Calculated properties

compound	symmetry	theory	remark	average altermagnetic spin splitting (HSE06) [eV]
orthorhombic MnBrCl	No. 62	a study of an altermagnet's splitting in HSE06 (with r2SCAN+U's k-mesh correction)	from a coarse k-mesh	0.010